Calculated properties

| Formula | Symmetry | System | Theory | Remark | Result |
|---|---|---|---|---|---|
| amorphous InGaZnO4 | - | one He atom, at one cell's bottleneck, in a ring of 2 Ga, 2 Zn and 4 O atoms, centred 1.26 Å from the nearest atom of the undisturbed glass, closest contact He to O 2.07 Å | PBE0-D3(BJ) on r2SCAN+rVV10 geometries | not checked against measurements; a learned potential made the glass; bonds of the glass change; the energy may include a settling of the glass | bottleneck energy of the easiest permeation path through the glass, relative to the permeant in vacuum 1.73 eV; E_TS − E_min for diffusion (TS: highest point of the easiest path through the glass, min: lowest-energy site) 1.51 eV |
| gaseous AlCl(NCO)⁻ | - | anion of: chloro(isocyanato)aluminium | ωB97M-V//ωB97X-D3(BJ) | - | spin multiplicity of the ground state 1 |
| rock-salt MgO | - | As on the Mg site, +3 charge state, excluding phonon scattering by free carriers | PBEsol (partly with r2SCAN force constants) + T-matrix and Boltzmann transport | the same calculation in r2SCAN missed its lab check on dopants that give free carriers; the defect's scattering is probably a little low | phononic thermal conductivity at room temperature with 1 × 10¹⁷ defects per cubic centimeter 54.2 W/m-K; lattice thermal conductivity (LTC) with 1 × 10^18 defects/cm^3 at room temperature 54.0 W/m-K; lattice thermal conductivity κ_l (300 K, 1e19 defects/cm³) 51.8 W/m-K; κ_latt(300 K) at a defect concentration of 1×10²⁰ cm⁻³ 39.4 W/m-K; phonon thermal conductivity at room temperature and a defect density of 1 × 10²¹ cm⁻³ 18.8 W/m-K |
| Ir(111) slab with a p(2×2) array of O adatoms in threefold fcc positions (¼ monolayer) | - | Cl atom (bonded to Ir of the surface) of reacted SiMe3Cl (split into C3H9Si (on O) and Cl (on Ir)), at a coverage of 0.98/nm² | r2SCAN+rVV10 | other products may be lower | interatomic distance of the Cl-Ir bond (adsorbate to substrate) 2.31 Å; vertical distance above the highest heavy atom of the adsorbate-free surface 1.1 Å |
| ordered Sc0.125Al0.875N | Cm | Ag on the Sc site, alloy with ordered site occupancies | DD-RSH-CAM | the carriers may be the host's own; a charge may not be stable; a further charge may be stable | upper limit of the stable charge-state range 4 e |
| bare Ru(0001) | - | reaction Ru(EtCp)2 → C14H17Ru* + H* (by C-H scission; Ru(EtCp)2 = bis(ethylcyclopentadienyl)ruthenium) at a full inhibitor layer of benzenethiol (bound by PhSH → C6H5* + S* + ½ H2; 1.9 per nm²), less one molecule per cell,, 1.57 nm² cell, gas at 10 Pa | transition-state theory on r2SCAN+rVV10 | not checked against measurements; an unconfirmed saddle; the inhibitors move aside, over an unknown barrier; with estimated vibrations | activation energy for reaction out of the adsorbed state from the Arrhenius equation at 250 °C 1.18 eV; log10 of the forward prefactor in s⁻¹ at 250 °C, with the adsorbed state as the initial state 13.1; base-10 logarithm of the unimolecular rate constant from the adsorbed state in s⁻¹ at 250 °C 1.7; log10 of the reactive uptake coefficient at 250 °C 0.0 |
| non-crystalline HfO2 with 6.7 surface OH groups per square nanometer | - | reaction O-H* + Hf(OtBu)4 → O-Hf(OtBu)3* + tBuOH (Hf(OtBu)4 = tetrakis(tert-butoxo)hafnium) at a full inhibitor layer of acetylacetone (enol) (bound by Hacac + OH* → C5H7O2* + H2O; 3.3 per nm²), less one molecule per cell,, A = 1.19 nm², P = 10 Pa | transition-state theory on ωB97M-V//r2SCAN+rVV10 | not checked against measurements; a surface atom is drawn up, over an unknown barrier; an unconfirmed saddle; crowded by its periodic images; one patch of a glass that a learned potential made; with estimated vibrations | log10 of the net turnover frequency in s⁻¹ at 150 °C, neglecting competing reactions -19.9; log10 of the net turnover frequency in s⁻¹ at 250 °C, neglecting competing reactions -17.7; log10 of the net turnover frequency in s⁻¹ at 350 °C, neglecting competing reactions -16.1 |
| Ge(CF3) → Ge + CF3 (gas phase) | - | - | CCSD(T)//ωB97X-D3(BJ) | not checked against measurements; an atom's spin-orbit lowering may be too small | bond dissociation energy at 0 K 2.56 eV |
| hydroxylated α-Al2O3(0001), with 15.3 bridging OH per nm² | - | F atom (bonded to Al; one of 3 alike) of intact adsorbed AlF3, coverage 0.73 per nm² | r2SCAN on r2SCAN+rVV10 geometries | - | Bader charge on F in the ground state -0.86 e; Bader charge of F with the core hole (hole charge included) 0.01 e; extra electrons in the adsorbate's Bader volumes with the core hole relative to the ground state (overestimate of charge transfer) 0.09; max–min spread in initial-state F 1s chemical shifts among like atoms 0.45 eV |
| H-terminated Si0.5Ge0.5(100)-(2×1) with one H per dimer atom | - | reaction Si-H* + TiCl4 → Si-TiCl3* + HCl (ligand exchange on a hydrogen-ended surface), slab model with a 1.22 nm² lateral cell | transition-state theory on HSE06-D3(BJ)//r2SCAN+rVV10 | not checked against measurements; one random arrangement of the alloy | log10 k_ads→TS (k in s⁻¹) at 300 °C 0.7; log10 k_ads→TS (k in s⁻¹) at 400 °C 2.6 |
| gaseous pyrimidine | - | - | binary-encounter-Bethe (BEB) theory on Hartree-Fock orbitals with an ωB97M-V threshold | not checked against measurements | electron energy at the peak of the ionisation cross section 81 eV |
| the gas-phase dissociation Te(iPr)F⁻ → Te(iPr) + F⁻ | - | - | ωB97M-V//ωB97X-D3(BJ) | not checked against measurements; a structure keeps a stray imaginary mode | ΔE of dissociation at 0 K 1.22 eV |
| HCl adsorbed on Ni/Si-terminated NiSi(111) | - | - | detailed balance with unit sticking on optB88-vdW//rev-vdW-DF2 | the same calculation in rev-vdW-DF2 missed its lab check on binding energies | log10 of the desorption rate constant in s⁻¹ at 200 °C 11.2; log10 of the desorption rate constant in s⁻¹ at 300 °C 11.6; log10 of the desorption rate constant in s⁻¹ at 400 °C 11.9 |
| gas-phase reaction B(CH2tBu)Cl2 → BCl2 + CH2tBu | - | - | ωB97M-V//PBE0-D3(BJ) | not checked against measurements | bond dissociation enthalpy (BDE) at 298 K 438.1 kJ mol⁻¹; Δ_rG (298 K, 1 bar) 379 kJ mol⁻¹; Δ_rG (500 K, 1 bar) 337 kJ mol⁻¹; Δ_rG (700 K, 1 bar) 295 kJ mol⁻¹ |
| the gas-phase ion-pair formation e⁻ + Ir(NH2) → Ir⁺ + NH2⁻ + e⁻ | - | - | PBE0-D3(BJ)//ωB97X-D3(BJ) | not checked against measurements; a ground state's spin is unsure | reaction threshold energy from thermochemistry at 0 K 11.35 eV |
| amorphous In-Ga oxide (In:Ga = 1:1) | - | O atom (neighbours Ga at 1.93 Å (which has 5 O), In at 2.18 Å (6 O), In at 2.19 Å (7 O), In at 2.36 Å (6 O); 2.48 Å from the defect) at interstitial H (charge -1; as H on metal; nearest metals Ga at 1.7 Å, In at 2.0 Å, Ga at 2.7 Å, In at 3.3 Å and In at 3.3 Å) | r²SCAN | not checked against measurements; a learned potential made the glass; usually not the lowest form at this charge; without the cell's charged background, about 0.2 eV higher per unit of positive charge; with the core hole its sign may differ | initial-state oxygen 1s core-electron binding energy minus its mean value in the film without defects -0.54 eV; O 1s binding energy shift in the initial-state approximation, relative to the same atom without the defect -0.52 eV |
| amorphous gallium zinc oxide with an atomic Ga:Zn ratio of 1:1 | - | Ga atom (bonded to 4 O; 3.55 Å from the defect) at an O vacancy (charge +2; the missing O was bonded to 1 Ga and 3 Zn; nearest metals Ga at 2.5 Å, Zn at 2.6 Å, Zn at 2.7 Å, Zn at 2.8 Å and Ga at 3.6 Å) | LAK on r2SCAN geometries | such values missed their lab check; a learned potential made the glass; includes a lasting rearrangement of the glass | ⁷¹Ga C_Q 24.2 MHz |
| hydroxylated α-cristobalite SiO2(101) (single silanols, 4.9 OH/nm²) | - | C atom (in C6H20HfLaN3O2; bonded to 3 H, N and La) of the adsorbed product of the step La-O-H* + Hf(NMe2)4 → La-O-Hf(NMe2)3* + HNMe2 (earlier: LaCp3 binds at O-H and loses Cp as CpH, then H2O replaces the grafted group's Cp with OH, releasing CpH (twice)), at a coverage of 0.61/nm² | PBEsol ΔSCF on r2SCAN+rVV10 geometries | not checked against measurements; the product may have lower forms; less sure, as electrons probably drifted into a level that the hole pulls down | C 1s XPS chemical shift vs. C bonded to 3 H and one N in gaseous tetrakis(dimethylamido)hafnium 0.69 eV |
| gas-phase reaction NbCl → Nb + Cl | - | - | r2SCAN-D4//PBE0-D3(BJ) | not checked against measurements; spin-orbit coupling is treated only roughly | bond dissociation enthalpy (BDE) at 298 K 434.5 kJ mol⁻¹ |
| diamond cubic Si | Fd-3m | interstitial As, charge +1, no free-carrier scattering, 1e20 defects/cm³ | PBEsol (partly with r2SCAN force constants) + T-matrix and Boltzmann transport | the same calculation in r2SCAN missed its lab check on dopants that give free carriers; from a small supercell, whose images affect the defect strongly | phonon thermal conductivity at room temperature with mean free paths limited to 20 nm by boundary scattering 10.3 W/m-K; phonon thermal conductivity at room temperature with mean free paths limited to 100 nm by boundary scattering 17.2 W/m-K; phonon thermal conductivity at room temperature with mean free paths limited to 1000 nm by boundary scattering 25.6 W/m-K |
| Si2N2O | Cmc21 | C on N's site next to a vacancy of N, charge -1, spin 1/2, about C1 symmetry, nucleus: C with 3 Si at 1.76 Å, part of the defect, 3.06 Å from the atom with the most spin | r2SCAN on HSE06 geometries | - | spin-up minus spin-down electron count in the atom's Voronoi cell -0.006 electrons |
| the gas-phase dissociation B(OiPr)2⁻ → B(OiPr) + OiPr⁻ | - | - | ωB97M-V//ωB97X-D3(BJ) | not checked against measurements | ΔE of dissociation at 0 K 2.38 eV |
| gaseous TiMeCl | - | name: chloro(methyl)titanium | binary-encounter-Bethe (BEB) theory on Hartree-Fock orbitals with an ωB97M-V threshold | not checked against measurements; Hartree-Fock's electronic state may differ from DFT's | 50 eV total electron ionisation (EI) cross-section 9.86 Å²; 70 eV total electron ionisation (EI) cross-section 10.3 Å²; 100 eV total electron ionisation (EI) cross-section 9.90 Å²; 200 eV total electron ionisation (EI) cross-section 7.80 Å²; 500 eV total electron ionisation (EI) cross-section 4.56 Å²; 1000 eV total electron ionisation (EI) cross-section 2.76 Å² |
| adsorbate-free Cu(111) surface | - | ordered monolayer of the carboxylic acid C7H6O2 (R-COOH → RCOO* + ½ H2, R = phenyl) | optB88-vdW on rev-vdW-DF2 geometries | not checked against measurements; a small difference, which magnifies errors | grafting energy per additional molecule between grafting densities of 3.64 and 4.55 nm⁻² (negative = favourable) -1.8 eV; grafting energy per additional molecule between grafting densities of 4.55 and 5.21 nm⁻² (negative = favourable) -0.1 eV |
| electron-impact ion-pair formation from gas-phase BF(NH2) yielding BF⁺ and NH2⁻ | - | - | PBE0-D3(BJ)//ωB97X-D3(BJ) | not checked against measurements | reaction threshold energy from thermochemistry at 0 K 13.93 eV |
| a-In–Ga–Zn–O with cation ratio In:Ga:Zn = 10:1:1 | - | Zn atom (neighbours O at 1.95, 1.98, 2.00 and 2.08 Å; H at 1.75 Å; nearest metal In at 3.07 Å; 1.75 Å from the defect) at interstitial H (charge 0; as H on metal; nearest metals Zn at 1.7 Å, In at 2.2 Å, In at 2.8 Å, In at 3.0 Å and Ga at 3.2 Å) | r²SCAN | a learned potential made the glass; the structure isn't a minimum in HSE06; the isotropic part lacks core polarization; this form is never the stable one in HSE06 | ⁶⁷Zn isotropic hf coupling -38.4 MHz; smallest-magnitude ⁶⁷Zn A-tensor principal component -22.6 MHz; principal value of A(⁶⁷Zn) with the second-largest magnitude -38.0 MHz; ⁶⁷Zn hyperfine principal value (largest in magnitude) -54.7 MHz |
| w-CoO(0001) with a bridging OH density of 5.7 × 10¹⁴ cm⁻² (Co native oxide model) | - | reaction C6H6N* + H2 → aniline + H* at a full inhibitor layer of aniline (bound by aniline + OH* → C6H6N* + H2O; 3.6 per nm²), A = 1.40 nm², P = 10 Pa | transition-state theory on optB88-vdW//r2SCAN+rVV10 | r2SCAN+rVV10 missed its lab check on layers' densities and losses; the reference surface relaxed to a lower form; the surface rearranged as it relaxed; this method nearly closes the oxide's gap | decadic logarithm of the reverse reaction rate constant, k in s⁻¹, at 250 °C 9.5; −k_B d ln k_des/d(1/T) of the gaseous product at 250 °C 0.82 eV; log10 of the desorption rate constant of the gaseous product in s⁻¹ at 250 °C 10.1; log10 of the reactive uptake coefficient at 250 °C -6.8 |
| B2Mo3 | P4/mbm | r2SCAN-relaxed structure | r2SCAN + Boltzmann transport with a constant relaxation time | this method missed its lab check on Hall coefficients for a constant mean free path | ordinary Hall coefficient R_0 at 295 K in a weak field parallel to a (negative for electron-like carriers) -1.36 ×10⁻¹⁰ m³/C; ordinary Hall resistivity per unit field ρ_H/B at 295 K for weak B along c (negative for electron-like conduction) -2.22 ×10⁻¹⁰ m³/C; 295 K ordinary Hall coeff. (low field, avg. over directions, − for electrons, + for holes) -1.65 ×10⁻¹⁰ m³/C |
| reaction Si2H6* → 2 SiH3* on Si-terminated hexagonal MoSi2(10-11) | - | - | r2SCAN+rVV10//rev-vdW-DF2 | the same calculation in rev-vdW-DF2 missed its lab check; the saddle is mainly another motion than the bond's breaking | activation energy from the adsorbed reactant 0.82 eV; transition-state energy relative to the gas-phase reactant 0.45 eV |
| the gas-phase reaction TiCp(NMe2)3 → Ti(NMe2)3 + Cp | - | - | PBE0-D3(BJ) | not checked against measurements | bond dissociation enthalpy (BDE) at 298 K 323.5 kJ mol⁻¹; reaction entropy at 298 K and 1 bar 217 J/(mol K) |
| *Hf(NH2)Cl4 + *H → *Hf(NH2)Cl3 + *HCl on the mixed Hf/N-terminated HfN(100) surface | - | - | harmonic transition-state theory on RPBE//rev-vdW-DF2 | the program warned about an electronic state; close to its periodic image, so may depend on the cell's size; freeing the products takes more than this barrier; only an estimate, as no saddle converged; a reactant or product has no intact minimum | log10 of the forward rate constant in site⁻¹ s⁻¹ at 200 °C and unit coverages -13.0; log10 of the forward rate constant in site⁻¹ s⁻¹ at 300 °C and unit coverages -8.5; log10 of the forward rate constant in site⁻¹ s⁻¹ at 400 °C and unit coverages -5.3 |
| single gas-phase pair of neutral Zr and Ag atoms | - | lowest state found, E(AB) − E(A) − E(B) | scalar-relativistic r2SCAN | not checked against measurements | interatomic potential at 0.3 Å 11075.2 eV; interatomic potential at 0.35 Å 7591.0 eV; interatomic potential at 0.4 Å 5297.9 eV; interatomic potential at 0.45 Å 3737.4 eV; interatomic potential at 0.5 Å 2724.1 eV; interatomic potential at 0.6 Å 1557.5 eV |